Ag3AlB8 (silver aluminum boride) [P6/mmm] by LDA → N(E) within ~0.4 eV of EF 0.232 states/eV per atom